Simulation summary

With r²SCAN, we obtain for Er2NiS (Cmcm) a r2SCAN pairing gap variation over the Fermi surface, with spin-orbit correction if any of 105 %, a clean-limit London penetration depth (r2SCAN, with any spin-orbit correction) of 76 nm, a r2SCAN superconducting coherence length in the clean limit, including any spin-orbit correction of 217 nm, a λ⟨ω²⟩ (r2SCAN, with any SOC correction) of 105 meV² and a logarithmic average phonon frequency ω_log of 10.5 meV.

With r²SCAN, we obtain for Zr6CO2 (P-31m, no. 162) a r2SCAN pairing gap variation over the Fermi surface, with spin-orbit correction if any of 21 %, a clean-limit London penetration depth (r2SCAN, with any spin-orbit correction) of 98 nm, a r2SCAN superconducting coherence length in the clean limit, including any spin-orbit correction of 12 nm, a λ⟨ω²⟩ (r2SCAN, with any SOC correction) of 675 meV² and a logarithmic average phonon frequency ω_log of 19.8 meV.

Calculations on A15 Nb3Si (Pm-3n) with r²SCAN yield a r2SCAN pairing gap variation over the Fermi surface, with spin-orbit correction if any of 45 %, a clean-limit London penetration depth (r2SCAN, with any spin-orbit correction) of 79 nm, a r2SCAN superconducting coherence length in the clean limit, including any spin-orbit correction of 5 nm, a λ⟨ω²⟩ (r2SCAN, with any SOC correction) of 622 meV², a logarithmic moment ω_log of the Eliashberg spectral function at the r2SCAN level, after any spin-orbit correction of 17.1 meV and a Jd (clean limit) of 332 MA/cm².

With r²SCAN, we obtain for Nb5In (Cmmm) a r2SCAN pairing gap variation over the Fermi surface, with spin-orbit correction if any of 36 %, a clean-limit London penetration depth (r2SCAN, with any spin-orbit correction) of 59 nm, a r2SCAN superconducting coherence length in the clean limit, including any spin-orbit correction of 99 nm, a λ⟨ω²⟩ (r2SCAN, with any SOC correction) of 208 meV² and a logarithmic moment ω_log of the Eliashberg spectral function at the r2SCAN level, after any spin-orbit correction of 15.6 meV.

Calculations on PrZn2P2 (P-3m1, no. 164) with r²SCAN yield a r2SCAN pairing gap variation over the Fermi surface, with spin-orbit correction if any of 43 %, a clean-limit London penetration depth (r2SCAN, with any spin-orbit correction) of 56 nm, a r2SCAN superconducting coherence length in the clean limit, including any spin-orbit correction of 630 nm, a λ⟨ω²⟩ (r2SCAN, with any SOC correction) of 217 meV² and a logarithmic average phonon frequency ω_log of 15.7 meV.

With r²SCAN, we obtain for Li3TiIn4 (P4/mmm, no. 123) a r2SCAN pairing gap variation over the Fermi surface, with spin-orbit correction if any of 70 %, a clean-limit London penetration depth (r2SCAN, with any spin-orbit correction) of 53 nm, a r2SCAN superconducting coherence length in the clean limit, including any spin-orbit correction of 560 nm, a λ⟨ω²⟩ (r2SCAN, with any SOC correction) of 153 meV² and a logarithmic moment ω_log of the Eliashberg spectral function at the r2SCAN level, after any spin-orbit correction of 10.4 meV.

Calculations on ZrTiN2 (R-3m, no. 166) with r²SCAN yield a r2SCAN pairing gap variation over the Fermi surface, with spin-orbit correction if any of 39 %, a clean-limit London penetration depth (r2SCAN, with any spin-orbit correction) of 36 nm, a r2SCAN superconducting coherence length in the clean limit, including any spin-orbit correction of 43 nm, a λ⟨ω²⟩ (r2SCAN, with any SOC correction) of 1182 meV² and a logarithmic moment ω_log of the Eliashberg spectral function at the r2SCAN level, after any spin-orbit correction of 29.7 meV.

Calculations on rock-salt InP (Fm-3m, no. 225) with r²SCAN yield a r2SCAN pairing gap variation over the Fermi surface, with spin-orbit correction if any of 65 %, a clean-limit London penetration depth (r2SCAN, with any spin-orbit correction) of 46 nm, a r2SCAN superconducting coherence length in the clean limit, including any spin-orbit correction of 37 nm, a λ⟨ω²⟩ (r2SCAN, with any SOC correction) of 314 meV² and a logarithmic average phonon frequency ω_log of 14.0 meV.

Calculations on SrGaGe (P63/mmc, no. 194) with r²SCAN yield a r2SCAN pairing gap variation over the Fermi surface, with spin-orbit correction if any of 38 %, a clean-limit London penetration depth (r2SCAN, with any spin-orbit correction) of 91 nm, a r2SCAN superconducting coherence length in the clean limit, including any spin-orbit correction of 105 nm, a λ⟨ω²⟩ (r2SCAN, with any SOC correction) of 111 meV² and a logarithmic moment ω_log of the Eliashberg spectral function at the r2SCAN level, after any spin-orbit correction of 10.5 meV.

Calculations on Ti3PdC2 (P63/mmc, no. 194) with r²SCAN yield a r2SCAN pairing gap variation over the Fermi surface, with spin-orbit correction if any of 38 %, a clean-limit London penetration depth (r2SCAN, with any spin-orbit correction) of 69 nm, a r2SCAN superconducting coherence length in the clean limit, including any spin-orbit correction of 95 nm, a λ⟨ω²⟩ (r2SCAN, with any SOC correction) of 710 meV² and a logarithmic average phonon frequency ω_log of 21.8 meV.

Calculations on Zr4N3 (R-3m, no. 166) with r²SCAN yield a r2SCAN pairing gap variation over the Fermi surface, with spin-orbit correction if any of 45 %, a clean-limit London penetration depth (r2SCAN, with any spin-orbit correction) of 73 nm, a r2SCAN superconducting coherence length in the clean limit, including any spin-orbit correction of 49 nm, a λ⟨ω²⟩ (r2SCAN, with any SOC correction) of 858 meV² and a logarithmic moment ω_log of the Eliashberg spectral function at the r2SCAN level, after any spin-orbit correction of 26.7 meV.

With r²SCAN, we obtain for Nb4CoGe (P4/mcc, no. 124) a r2SCAN pairing gap variation over the Fermi surface, with spin-orbit correction if any of 37 %, a clean-limit London penetration depth (r2SCAN, with any spin-orbit correction) of 111 nm, a r2SCAN superconducting coherence length in the clean limit, including any spin-orbit correction of 46 nm, a λ⟨ω²⟩ (r2SCAN, with any SOC correction) of 244 meV², a logarithmic moment ω_log of the Eliashberg spectral function at the r2SCAN level, after any spin-orbit correction of 17.9 meV and a μ₀H_c(0 K) of 50 mT.

Calculations on rock-salt ScSe (Fm-3m, no. 225) with r²SCAN yield a r2SCAN pairing gap variation over the Fermi surface, with spin-orbit correction if any of 62 %, a clean-limit London penetration depth (r2SCAN, with any spin-orbit correction) of 51 nm, a r2SCAN superconducting coherence length in the clean limit, including any spin-orbit correction of 31 nm and a logarithmic average phonon frequency ω_log of 8.0 meV.

With r²SCAN, we obtain for Nb5Ga (Cmmm, no. 65) a r2SCAN pairing gap variation over the Fermi surface, with spin-orbit correction if any of 32 %, a clean-limit London penetration depth (r2SCAN, with any spin-orbit correction) of 57 nm, a r2SCAN superconducting coherence length in the clean limit, including any spin-orbit correction of 48 nm, a λ⟨ω²⟩ (r2SCAN, with any SOC correction) of 262 meV² and a logarithmic moment ω_log of the Eliashberg spectral function at the r2SCAN level, after any spin-orbit correction of 15.6 meV.

With r²SCAN, we obtain for YMgGa3 (Cmcm, no. 63) a r2SCAN pairing gap variation over the Fermi surface, with spin-orbit correction if any of 36 %, a clean-limit London penetration depth (r2SCAN, with any spin-orbit correction) of 55 nm, a r2SCAN superconducting coherence length in the clean limit, including any spin-orbit correction of 601 nm, a λ⟨ω²⟩ (r2SCAN, with any SOC correction) of 122 meV², a logarithmic moment ω_log of the Eliashberg spectral function at the r2SCAN level, after any spin-orbit correction of 12.3 meV and a μ₀H_c(0 K) of 8 mT.

With r²SCAN, we obtain for LiSc3S4 (Cmmm, no. 65) a r2SCAN pairing gap variation over the Fermi surface, with spin-orbit correction if any of 173 %, a clean-limit London penetration depth (r2SCAN, with any spin-orbit correction) of 54 nm, a r2SCAN superconducting coherence length in the clean limit, including any spin-orbit correction of 1229 nm, a λ⟨ω²⟩ (r2SCAN, with any SOC correction) of 245 meV², a logarithmic moment ω_log of the Eliashberg spectral function at the r2SCAN level, after any spin-orbit correction of 21.7 meV and a μ₀H_c(0 K) of 4 mT.

With r²SCAN, we obtain for LaPd2Ga3 (P6/mmm, no. 191) a r2SCAN pairing gap variation over the Fermi surface, with spin-orbit correction if any of 98 %, a clean-limit London penetration depth (r2SCAN, with any spin-orbit correction) of 43 nm, a r2SCAN superconducting coherence length in the clean limit, including any spin-orbit correction of 591 nm, a product λ⟨ω²⟩ of EPC constant and mean square phonon frequency of 91.5 meV² and a logarithmic moment ω_log of the Eliashberg spectral function at the r2SCAN level, after any spin-orbit correction of 11.8 meV.

With r²SCAN, we obtain for ZrTi7N8 (Fm-3m) a r2SCAN pairing gap variation over the Fermi surface, with spin-orbit correction if any of 35 %, a clean-limit London penetration depth of 37 nm, a r2SCAN superconducting coherence length in the clean limit, including any spin-orbit correction of 38 nm, a λ⟨ω²⟩ (r2SCAN, with any SOC correction) of 1243 meV² and a logarithmic moment ω_log of the Eliashberg spectral function at the r2SCAN level, after any spin-orbit correction of 31.2 meV.

Calculations on Sc3Zr5N8 (R-3m, no. 166) with r²SCAN yield a r2SCAN pairing gap variation over the Fermi surface, with spin-orbit correction if any of 42 %, a clean-limit London penetration depth (r2SCAN, with any spin-orbit correction) of 38 nm, a r2SCAN superconducting coherence length in the clean limit, including any spin-orbit correction of 116 nm, a λ⟨ω²⟩ (r2SCAN, with any SOC correction) of 1147 meV² and a logarithmic moment ω_log of the Eliashberg spectral function at the r2SCAN level, after any spin-orbit correction of 35.8 meV.

With r²SCAN, we obtain for LaZn5 (P6/mmm) a r2SCAN pairing gap variation over the Fermi surface, with spin-orbit correction if any of 85 %, a clean-limit London penetration depth (r2SCAN, with any spin-orbit correction) of 57 nm, a r2SCAN superconducting coherence length in the clean limit, including any spin-orbit correction of 407 nm, a product λ⟨ω²⟩ of EPC constant and mean square phonon frequency of 89.2 meV² and a logarithmic moment ω_log of the Eliashberg spectral function at the r2SCAN level, after any spin-orbit correction of 10.1 meV.

With r²SCAN, we obtain for ScPdGe (P-62m) a r2SCAN pairing gap variation over the Fermi surface, with spin-orbit correction if any of 31 %, a clean-limit London penetration depth (r2SCAN, with any spin-orbit correction) of 67 nm, a r2SCAN superconducting coherence length in the clean limit, including any spin-orbit correction of 121 nm, a λ⟨ω²⟩ (r2SCAN, with any SOC correction) of 167 meV² and a logarithmic moment ω_log of the Eliashberg spectral function at the r2SCAN level, after any spin-orbit correction of 13.1 meV.

With r²SCAN, we obtain for ZrNbC2 (R-3m, no. 166) a r2SCAN pairing gap variation over the Fermi surface, with spin-orbit correction if any of 32 %, a clean-limit London penetration depth (r2SCAN, with any spin-orbit correction) of 44 nm, a r2SCAN superconducting coherence length in the clean limit, including any spin-orbit correction of 88 nm, a λ⟨ω²⟩ (r2SCAN, with any SOC correction) of 1287 meV² and a logarithmic average phonon frequency ω_log of 32.3 meV.

With r²SCAN, we obtain for NaCl-type InAs a r2SCAN pairing gap variation over the Fermi surface, with spin-orbit correction if any of 55 %, a clean-limit London penetration depth (r2SCAN, with any spin-orbit correction) of 42 nm, a r2SCAN superconducting coherence length in the clean limit, including any spin-orbit correction of 60 nm, a λ⟨ω²⟩ (r2SCAN, with any SOC correction) of 147 meV², a logarithmic moment ω_log of the Eliashberg spectral function at the r2SCAN level, after any spin-orbit correction of 9.7 meV and a μ₀H_c(0 K) of 95 mT.

Calculations on Ti4C3O (R-3m) with r²SCAN yield a r2SCAN pairing gap variation over the Fermi surface, with spin-orbit correction if any of 55 %, a clean-limit London penetration depth (r2SCAN, with any spin-orbit correction) of 66 nm, a r2SCAN superconducting coherence length in the clean limit, including any spin-orbit correction of 50 nm, a λ⟨ω²⟩ (r2SCAN, with any SOC correction) of 1236 meV² and a logarithmic moment ω_log of the Eliashberg spectral function at the r2SCAN level, after any spin-orbit correction of 36.2 meV.

With r²SCAN, we obtain for TbCoSi2 (Cmcm) a r2SCAN pairing gap variation over the Fermi surface, with spin-orbit correction if any of 54 %, a clean-limit London penetration depth (r2SCAN, with any spin-orbit correction) of 51 nm, a r2SCAN superconducting coherence length in the clean limit, including any spin-orbit correction of 469 nm, a λ⟨ω²⟩ (r2SCAN, with any SOC correction) of 281 meV² and a logarithmic moment ω_log of the Eliashberg spectral function at the r2SCAN level, after any spin-orbit correction of 18.1 meV.

With r²SCAN, we obtain for Y4ZnS2 (Cmcm, no. 63) a r2SCAN pairing gap variation over the Fermi surface, with spin-orbit correction if any of 37 %, a clean-limit London penetration depth (r2SCAN, with any spin-orbit correction) of 98 nm, a r2SCAN superconducting coherence length in the clean limit, including any spin-orbit correction of 183 nm, a λ⟨ω²⟩ (r2SCAN, with any SOC correction) of 155 meV² and a logarithmic moment ω_log of the Eliashberg spectral function at the r2SCAN level, after any spin-orbit correction of 13.0 meV.

Calculations on Zr2CN (R-3m, no. 166) with r²SCAN yield a r2SCAN pairing gap variation over the Fermi surface, with spin-orbit correction if any of 31 %, a clean-limit London penetration depth (r2SCAN, with any spin-orbit correction) of 37 nm, a r2SCAN superconducting coherence length in the clean limit, including any spin-orbit correction of 354 nm, a λ⟨ω²⟩ (r2SCAN, with any SOC correction) of 1074 meV², a logarithmic moment ω_log of the Eliashberg spectral function at the r2SCAN level, after any spin-orbit correction of 38.2 meV and a Jd (clean limit) of 21.1 MA/cm².

With r²SCAN, we obtain for Ti3VC4 (Cmmm) a r2SCAN pairing gap variation over the Fermi surface, with spin-orbit correction if any of 88 %, a clean-limit London penetration depth (r2SCAN, with any spin-orbit correction) of 52 nm, a r2SCAN superconducting coherence length in the clean limit, including any spin-orbit correction of 178 nm, a λ⟨ω²⟩ (r2SCAN, with any SOC correction) of 1190 meV² and a logarithmic moment ω_log of the Eliashberg spectral function at the r2SCAN level, after any spin-orbit correction of 37.2 meV.

Calculations on Ti2BN (Cmcm) with r²SCAN yield a r2SCAN pairing gap variation over the Fermi surface, with spin-orbit correction if any of 251 %, a clean-limit London penetration depth (r2SCAN, with any spin-orbit correction) of 61 nm, a ξ_clean of 1173 nm, a λ⟨ω²⟩ (r2SCAN, with any SOC correction) of 760 meV² and a logarithmic moment ω_log of the Eliashberg spectral function at the r2SCAN level, after any spin-orbit correction of 34.9 meV.

Calculations on Zr4NiP (P4/mcc, no. 124) with r²SCAN yield a r2SCAN pairing gap variation over the Fermi surface, with spin-orbit correction if any of 50 %, a clean-limit London penetration depth (r2SCAN, with any spin-orbit correction) of 91 nm, a r2SCAN superconducting coherence length in the clean limit, including any spin-orbit correction of 92 nm, a λ⟨ω²⟩ (r2SCAN, with any SOC correction) of 201 meV² and a logarithmic average phonon frequency ω_log of 15.9 meV.

With r²SCAN, we obtain for Sr2AlSi3 (Imm2, no. 44) a r2SCAN pairing gap variation over the Fermi surface, with spin-orbit correction if any of 47 %, a clean-limit London penetration depth (r2SCAN, with any spin-orbit correction) of 62 nm, a r2SCAN superconducting coherence length in the clean limit, including any spin-orbit correction of 426 nm, a λ⟨ω²⟩ (r2SCAN, with any SOC correction) of 276 meV² and a logarithmic moment ω_log of the Eliashberg spectral function at the r2SCAN level, after any spin-orbit correction of 18.4 meV.

With r²SCAN, we obtain for Sm2MgCu2 (P4/mbm) a r2SCAN pairing gap variation over the Fermi surface, with spin-orbit correction if any of 23 %, a clean-limit London penetration depth (r2SCAN, with any spin-orbit correction) of 71 nm, a r2SCAN superconducting coherence length in the clean limit, including any spin-orbit correction of 188 nm, a λ⟨ω²⟩ (r2SCAN, with any SOC correction) of 89 meV² and a logarithmic average phonon frequency ω_log of 9.5 meV.